* Y2PtAuIn4 (Amm2, no. 38): r2SCAN meta-GGA 5s-projected electron count per In site in the occupied bands 1.1, occupied In 5s band center relative to the Fermi level -6.36 eV, 5p-projected electron count per In site in the occupied bands 2.3, occupied In 5p band center relative to the Fermi level -3.26 eV